[r²SCAN on HSE06 geometries] InGaZnO4 (space group P2/m), Ag on Ga's site, Ga and Zn ordered in rows, charge +1, spin 1/2, about Cs symmetry, nucleus: O with 1 Ga at 1.86 Å, 1 Ag at 2.00 Å and 1 Zn at 2.02 Å, 3.48 Å from the atom with the most spin, mean of 2 alike (remark: in a test radical the isotropic part was over 25% off the all-electron value): isotropic ¹⁷O hyperfine coupling a = -7.39 MHz, axial ¹⁷O hyperfine coupling b (A∥ = a + 2b) = -11.1 MHz
[HSE06] alpha-Al2O3 (space group R-3c), iron substitutional on aluminum, charge 0, spin 5/2, about C3 symmetry, nucleus: O with 3 Al at 1.84 to 1.97 Å and 1 Fe at 1.92 Å, 1.92 Å from the atom with the most spin, mean of 3 alike: isotropic ¹⁷O hyperfine coupling a = -11.7 MHz, axial ¹⁷O hyperfine coupling b (A∥ = a + 2b) = -2.60 MHz, quadrupole coupling eQVzz/h of ¹⁷O = 2.16 MHz, field-gradient asymmetry η = 0.54, net spin on the atom (in its Voronoi cell) = 0.130 electrons, net s spin on the atom (in its PAW sphere) = 0.007 electrons